intermetallic Ba₄Ca₈Al₃Pb in #8 was studied in r²SCAN, where its average distance between Al and its 9 nearest neighbours equals 3.478 Å and its average distance between Pb and its 9 nearest neighbours equals 3.508 Å.